First-principles data

reaction MoH2Cp2(g) + 10 O2(g) → Mo(s) + 10 CO2(g) + 6 H2(g) / ωB97M(2) with measured sublimation enthalpies (remark: the same calculation in ωB97M-V missed its lab check) / reaction enthalpy at 298 K -42.60 eV